With LAK, we obtain for CaAu₅ (space group F-43m, no. 216) (r2SCAN structure) a ballistic conductance per unit area across the (001) plane of 0.371 ×10¹⁵ S/m², a ballistic conductance per unit area across the (110) plane of 0.374 ×10¹⁵ S/m² and a ballistic conductance per unit area across the (111) plane of 0.376 ×10¹⁵ S/m².
Calculations on In2Bi (space group P63/mmc) (r2SCAN structure) with r2SCAN + SOC (remark: without dispersion, so weakly bound layers or chains may lie too far apart) yield a ballistic conductance per unit area across the (0001) plane of 0.481 ×10¹⁵ S/m², a ballistic conductance per unit area across the (10-10) plane of 0.445 ×10¹⁵ S/m², a ballistic conductance per unit area across the (11-20) plane of 0.464 ×10¹⁵ S/m² and a ballistic conductance per unit area across the (10-11) plane of 0.488 ×10¹⁵ S/m².
With HSE06, we obtain for Hf₅NiSn₃ (space group P6₃/mcm, no. 193) (r2SCAN structure) a ballistic conductance per unit area across the (0001) plane of 0.555 ×10¹⁵ S/m², a ballistic conductance per unit area across the (10-10) plane of 0.323 ×10¹⁵ S/m², a ballistic conductance per unit area across the (11-20) plane of 0.324 ×10¹⁵ S/m² and a ballistic conductance per unit area across the (10-11) plane of 0.475 ×10¹⁵ S/m².
Calculations on Zr₉Pt₁₁ (space group I4/m, no. 87) (r2SCAN structure) with r2SCAN + SOC yield a ballistic conductance per unit area across the (001) plane of 0.316 ×10¹⁵ S/m², a ballistic conductance per unit area across the (100) plane of 0.241 ×10¹⁵ S/m², a ballistic conductance per unit area across the (110) plane of 0.233 ×10¹⁵ S/m², a ballistic conductance per unit area across the (101) plane of 0.297 ×10¹⁵ S/m² and a ballistic conductance per unit area across the (111) plane of 0.284 ×10¹⁵ S/m².